Simulation summary

MACE-MPA-0 (machine-learned potential) run on Sr2AgAs (Fm-3m) finished: formation energy = -0.7 eV per atom
SevenNet-0 (machine-learned potential) run on triclinic Ge3PO4F3 (#1) finished: formation energy = -1.9 eV per atom